First-principles data

With r2SCAN+rVV10, we obtain for a neutral In atom on Al's site in clean AlSb(110) (1.61 nm² cell) a Bader charge of the In atom (in the top atomic layer) of 0.49 e, a Bader charge of the In atom (in the second atomic layer) of 0.49 e, a Bader charge of the In atom (in the third atomic layer) of 0.50 e, a Bader charge of the In atom (in the fourth atomic layer) of 0.52 e and a Bader charge of the In atom (in the sixth atomic layer) of 0.52 e.
With r2SCAN+rVV10, we obtain for a top In atom (originally bonded to 6 F) carrying 1 PEt3 on InF3(01-12) (1.17 nm² cell) a Bader charge of the In atom of 2.00 e, a total Bader charge of the ligands of 0.43 e, an outward displacement of the In atom of 0.23 Å, a length of the In atom's shortest bond to the surface of 2.06 Å and a number of the In atom's remaining bonds to the surface of 5.